First-principles data

formula & space group & system & method & remark & result \\
\hline
CHNC adsorbed on the Ru(0001) surface & - & - & optB88-vdW//rev-vdW-DF2 & the same calculation in rev-vdW-DF2 missed its lab check & ΔE_form with CH4, NH3 and H2 gases as the energy reference 3.09 eV \\
a-InGaZnO (In:Ga:Zn = 4:2:3) & - & O atom (bonded to 1 In, 1 Ga and 1 Zn at 1.83 to 2.05 Å), pristine structure from quench run 2 & DFT (r2SCAN) & such values missed their lab check; a learned potential made the glass & NQCC C_Q for ¹⁷O 4.08 MHz; asymmetry parameter η of the electric field gradient tensor 0.81 \\
α-quartz SiO2 & - & As–As complex (As_Si–As_Si), charge +1, spin 1/2, about C1 symmetry, nucleus: O with 1 Si at 1.66 Å and 1 As at 1.68 Å, 4.41 Å from the atom with the most spin & DD-PBE0 on HSE06 geometries & this charge is never the stable one & a_iso(¹⁷O) -5.67 MHz; anisotropic part b of the ¹⁷O hyperfine interaction (A∥ = a_iso + 2b) -2.43 MHz; ¹⁷O nuclear quadrupole coupling e²Qq/h -8.59 MHz; net spin within the atom's Voronoi cell 0.012 electrons \\
gas-phase reaction BBr → B + Br & - & - & ωB97M-V//PBE0-D3(BJ) & not checked against measurements & bond dissociation enthalpy at 298 K 424.0 kJ mol⁻¹; G(products) − G(reactants) at 298 K and 1 bar 393 kJ mol⁻¹; G(products) − G(reactants) at 500 K and 1 bar 372 kJ mol⁻¹; G(products) − G(reactants) at 700 K and 1 bar 350 kJ mol⁻¹ \\
low-density amorphous InGaZnO4 (5.24 g/cm³) & - & O atom (bonded to 2 In, 1 Ga and 1 Zn; 2.65 Å from the defect) at an O vacancy holding one H (charge -1; as H on metal; the missing O was bonded to 2 In and 2 Zn; nearest metals In at 1.7 Å, Zn at 1.8 Å, In at 2.1 Å, Zn at 2.3 Å and Ga at 3.4 Å) & LAK on r²SCAN geometries & such values missed their lab check; a learned potential made the glass; it may ionize in a larger cell; metals trap two of the electrons, and in HSE06 such forms are almost never as stable as charge +1; the sign means little, as η is near 1 & NQCC C_Q for ¹⁷O 1.88 MHz \\
Ruddlesden-Popper-type Ba2TiO4 & - & monodomain I4/mmm phase under (001) epitaxial strain of -2%, referred to ideal Ruddlesden-Popper axes a ≤ b, fixed-strain response at 0 K & r²SCAN+rVV10 with PBEsol's Born charges and ε∞ & this method missed its lab check & relative permittivity normal to the film between −1 and +1 MV/cm 21.8; P(1 MV/cm) − P(0) along the film normal 1.84 μC cm⁻²; dielectric energy storage density under a field of 1 MV/cm perpendicular to the film 0.92 J/cm³ \\
hydrogen interstitial near the interface between orthorhombic Hf0.5Zr0.5O2(100) and amorphous SiO2 & - & 4.1 Å into the orthorhombic Hf0.5Zr0.5O2 from interface 1, bonded to 1 O at charge +1, bonded to 1 Hf + 1 Zr at charge -1 & hybrid DFT (HSE06) & one site in one model; a metastable level; the H stays a proton, with its electrons on the stack's own atoms; this method missed its lab check; includes rebonding & vertical level above valence band of orthorhombic Hf0.5Zr0.5O2 (charge -1 to 0) 0.55 eV; lattice relaxation energy following the vertical -1 → 0 transition 2.09 eV; mass-weighted displacement ΔQ between charge states 0 and -1 8.0 amu^½ Å \\
diamond-cubic Ge & Fd-3m & interstitial Mn, net spin 5 μB at charge +2 and 4 μB at charge +1 & r²SCAN + one-dimensional multiphonon theory with HSE06 coupling & the carrier changes its orbital on the way; other routes probably dominate; such values missed their lab check badly, and real capture can be far faster & direct nonradiative multiphonon hole capture cross section at T = 300 K, initial charge state +1 3.2e-16 cm² \\
single Cs atom on suspended graphene with a hexavacancy (one C6 ring missing) whose 6 rim atoms are each saturated with one H & - & at the first-order saddle point of the penetration path & r²SCAN+rVV10 & - & deformation energy of the sheet 2.17 eV \\
the gas-phase ligand exchange Rh(Me-amd)(CO)2 + BH3 → RhH(CO)2 + BH2N(C(CH3)(NCH3))(CH3) & - & Me-amd: N,N'-dimethylacetamidinate & transition-state theory with Eckart tunneling on PW6B95-D3(BJ)//ωB97X-D3(BJ) & not checked against measurements; in ωB97M-V at 300 °C it's limited by collisions, so only an upper bound; overstated, as the saddle lies below the reactants; the pair may be trapped as a complex & log₁₀ of the rate coefficient in cm³ molecule⁻¹ s⁻¹ at 100 °C in the high-pressure limit -9.2; log₁₀ of the rate coefficient in cm³ molecule⁻¹ s⁻¹ at 200 °C in the high-pressure limit -9.2; log₁₀ of the rate coefficient in cm³ molecule⁻¹ s⁻¹ at 300 °C in the high-pressure limit -9.1; log₁₀ of the rate coefficient in cm³ molecule⁻¹ s⁻¹ at 400 °C in the high-pressure limit -9.1 \\
otherwise clean Si(001)-2×1, with its top layer of Ge & - & reaction SiH2CH3* → SiH(CH3)* + H* (decomposition of an adsorbed fragment; the group's H moves to a surface Ge atom that is three or more bonds from its site, and its Si atom bonds to a surface Ge atom that is two bonds from its site) at the two atoms of one dimer (Ge-SiH2CH3 and Ge-H), 2.36 nm² cell & RPBE//r²SCAN+rVV10 & not checked against measurements; a state with two lone dangling bonds may have a lower, spin-polarized form & energy of reaction 0.51 eV \\
a-InGaZnO (In:Ga:Zn = 4:1:1) & - & O atom (bonded to 1 In, 1 Ga and 1 Zn; 3.54 Å from the defect) at interstitial H (charge +1; as a hydroxyl; nearest metals In at 2.3 Å, In at 2.6 Å, Zn at 2.6 Å, In at 2.6 Å and In at 2.8 Å) & DFT (r2SCAN) & such values missed their lab check; a learned potential made the glass & NQCC C_Q for ¹⁷O 3.96 MHz; asymmetry parameter η of the electric field gradient tensor 0.56 \\
Au adatom on free-standing N-doped monovacancy graphene, with the 3 atoms around the C vacancy replaced by N & - & - & RPBE on r²SCAN+rVV10 geometries & not checked against measurements & barrier to cross the sheet from its landing position 3.43 eV \\
MoSi2 & I4/mmm, No. 139 & suspended (101)-oriented film, 0.59 nm in thickness,, 6-atomic-layer slab, Si-terminated on both sides, unrelaxed spacing of 0.99 Å to the subsurface Mo layer, ordered F adlayer of 7.4 atoms/nm² on the top surface & RPBE on rescaled r²SCAN geometries & this method missed its lab check on elements' work functions & electron work function W, mean of the top and bottom sides 4.89 eV \\
amorphous HfO2 and amorphous SiO2 between TiN(001) electrodes with 1.7 more O per nm² & - & O on N's site (4.2 Å into the electrode from the electrode's outer plane against the amorphous HfO2; nearest its centre are O at 0.0 Å, Ti at 2.1 Å and Ti at 2.2 Å) in a stack & PBEsol on r²SCAN geometries & atoms' shifts narrowly missed their lab check; one small model of the interface & initial-state Ti 2p binding energy shift due to the defect, for a single atom 2.1 Å from the defect centre 0.06 eV; initial-state ΔBE(Ti 2p) due to the defect (avg. of 4 atoms, lower ΔBE of 2 site types 2.2 Å from defect center) 0.02 eV; initial-state contribution to the defect-induced Ti 2p binding-energy shift ΔEB of an individual atom 2.2 Å from the defect center (algebraically higher of 2 distinct shifts at that distance) 0.07 eV; defect-induced N 1s XPS binding energy shift in the initial-state approximation, averaged over 10 atoms located 3.0 Å from the center of the defect 0.06 eV \\
amorphous indium-gallium oxide (3:1 In:Ga) & - & 10 non-hydroxyl O atoms (those within 4 Å of the defect) at interstitial H (charge -1; as a hydroxyl; nearest metals Ga at 2.5 Å, In at 2.6 Å, In at 2.9 Å, Ga at 3.0 Å and In at 3.1 Å) & DFT (r2SCAN) & not checked against measurements; a learned potential made the glass; metals trap two of the electrons, and in HSE06 such forms are almost never as stable as charge +1; without the cell's charged background, about 0.2 eV higher per unit of positive charge & mean initial-state chemical shift in O 1s binding energy with respect to the same sites in the defect-free host 0.00 eV \\
C2/TiSi(210) (Si termination, lattice parameters b < c < a) & - & - & r²SCAN+rVV10//rev-vdW-DF2 & the same calculation in rev-vdW-DF2 missed its lab check & E_f (vs. CH4(g), H2(g)) 3.87 eV \\
amorphous In-Ga-Zn oxide (In:Ga:Zn = 2:3:1) & - & O atom (bonded to 1 In and 2 Ga; 3.03 Å from the defect) at interstitial H (charge +1; as a hydroxyl; nearest metals Ga at 2.4 Å, In at 2.4 Å, Zn at 2.5 Å, Ga at 2.6 Å and Ga at 2.9 Å) & LAK on r²SCAN geometries & such values missed their lab check; a learned potential made the glass & NQCC C_Q for ¹⁷O 5.55 MHz \\
the reaction Al(CH3CH(CH2)CH3)2(Me-amd)* → Al(CH3CH(CH2)CH3)(Me-amd)* + CH3CH(CH2)CH3* on Al/Ir-terminated IrAl(110) & - & Me-amd: N,N'-dimethylacetamidinate & RPBE//rev-vdW-DF2 & this method puts whole depositions too far uphill & surface reaction energy ΔE, each adsorbate in its own cell -0.78 eV \\
sapphire (Al2O3) & - & S substituting for O (S_O), total spin moment of 1 μB in the +3 charge state and 0 μB in the +2 charge state, with a metastable structure in the +3 charge state & hybrid DFT (HSE06) & one charge is never the lowest (negative U); such energies were too low in their lab check & vertical emission energy for radiative electron capture at charge state +3 5.79 eV; vertical optical ionization energy, hole to the valence band, initial charge state +3 2.32 eV \\
anatase TiO2 & - & (001) film strained 50% of the way to the lattice of CaRuO3, space group I41/amd & DFT (PBEsol) & not checked against measurements & strain-induced energy change ΔE from the zero-stress state 1.5 meV per formula unit; average in-plane normal stress (positive in tension) 1.4 GPa; applied biaxial strain (positive for tension) 0.51 % \\
(0001) face of 4H-SiC with a single OH on every outermost silicon & - & MoOCl4 adsorbed, surface cell area 0.98 nm² & r²SCAN+rVV10 & not checked against measurements; an electron probably moves on adsorption; on the hexagonally stacked one of this polytype's two terraces & molecular adsorption energy (negative if bound) -0.58 eV \\
clean Si0.25Ge0.75(001) 2x1 & - & reaction SiH4(g) → SiH3* + H* (dissociative adsorption) at the two atoms of one dimer (bare Si and bare Si), 2.51 nm² supercell & r²SCAN+rVV10 & not checked against measurements; one random arrangement of the alloy & precursor-state adsorption energy before reaction (negative = bound) -0.34 eV; reaction energy ΔE, separated reactants → product -2.21 eV \\
reaction CCHCHCHCC* + O* → CCCHCHCC* + OH* on the Mo(321) surface & - & - & r²SCAN+rVV10//rev-vdW-DF2 & the same calculation in rev-vdW-DF2 missed its lab check & barrier height from the separately adsorbed reactants 1.70 eV \\
HCl* + O* → OH* + Cl* on the silicon-terminated (110) surface of Mo3Si & - & - & harmonic transition-state theory on r²SCAN+rVV10//rev-vdW-DF2 & the same calculation in rev-vdW-DF2 missed its lab check on barriers; no saddle was found on the path & log10 of the site-normalized forward rate constant in s⁻¹ at unit coverages, 200 °C 13.0; log10 of the site-normalized forward rate constant in s⁻¹ at unit coverages, 300 °C 13.1; log10 of the site-normalized forward rate constant in s⁻¹ at unit coverages, 400 °C 13.1; 300 °C reverse rate constant per site at unit coverages, log10(k/s⁻¹) 5.3 \\
Si-Si scission by F⁻(aq) (Si model cluster: SiHF2-SiH3) & - & with 3 extra explicit water molecules and 1 M etchant, via an associative route & DLPNO-CCSD(T)/CBS//B3LYP-D4 plus ωB97M-V/SMD solvation & this method missed its lab check & Gibbs free energy change ΔG from the free reactants to the 3rd intermediate (bond broken, central atom bearing a new group) at 25 °C 38.1 kJ mol⁻¹; relative Gibbs energy of the post-reaction complex (25 °C, separated reactants as zero) -128.8 kJ mol⁻¹ \\
a-InGaZnO (In:Ga:Zn = 1:3:2) & - & O atom (bonded to 1 In, 1 Ga and 2 Zn; 2.56 Å from the defect) at interstitial H (charge -1; as H on metal; nearest metals Zn at 1.6 Å, Ga at 2.2 Å, Zn at 2.7 Å, Ga at 2.9 Å and In at 3.0 Å) & DFT (r2SCAN) & such values missed their lab check; a learned potential made the glass; usually not the lowest form at this charge; the sign means little, as η is near 1 & NQCC C_Q for ¹⁷O -2.52 MHz; asymmetry parameter η of the electric field gradient tensor 0.95 \\
second transition state in the aqueous cleavage of the Si-N bond of Si(OPO(OH)2)(OH)2-NHSiH3 (a cluster model of nitride in phosphoric acid) by F⁻ & - & 3 further explicit waters, etchant at 1 mol/L, associative path; at this point: 2 H transfers & ωB97M-V/SMD//B3LYP-D4 & - & Si-N Wiberg bond order (bond to the leaving group) 0.60; central Si atomic charge (IAO) 1.88 e; leaving-nitrogen IAO charge -1.08 e \\
MoC & P-6m2, No. 187 & Cu substituting for Mo (Cu_Mo), Δμi ≤ 0 and vacancy E_f ≥ 0 as the only bounds on the rich limits, no limits from other compounds & RPBE on r²SCAN geometries & not checked against measurements & defect formation energy of dissolved Cu, Mo-rich chemical potentials, bulk Cu reference 3.94 eV; defect formation energy of dissolved Cu, C-rich chemical potentials, bulk Cu reference 3.57 eV \\
clean Si(001)-(2×1) with a top layer of Ge & - & reaction Bi (second layer) + Ge (top layer) → Bi (top layer) + Ge (second layer) (direct exchange between the top two layers; the two bonded atoms swap places directly, with no adatom or vacancy to help), 2.36 nm² supercell & rev-vdW-DF2//r²SCAN+rVV10 & not checked against measurements & activation barrier 0.52 eV; reverse barrier 1.50 eV \\
H-transfer step from adsorbed CH3CH to the Cu(111) surface, CH3CH* → CH3C* + H* & - & - & RPBE//rev-vdW-DF2 & - & transition-state energy relative to the adsorbed reactant 0.79 eV \\
splitting in aqueous solution, by the F⁻ anion with the NH4⁺ cation, of the Si–N bond in the Si(NH2)3-NHSiH3 cluster used to model silicon nitride & - & 3 additional explicit water molecules, 1 M preassociated etchant, associative pathway & ωB97M-V/SMD//B3LYP-D4 & this method missed its lab check; in ωB97M-V/SMD it lies below a neighboring minimum, so is no barrier from that side & G_rel of the 3rd TS (Si-N bond-breaking step, T = 25 °C, zero at isolated reactants) 22.6 kJ mol⁻¹ \\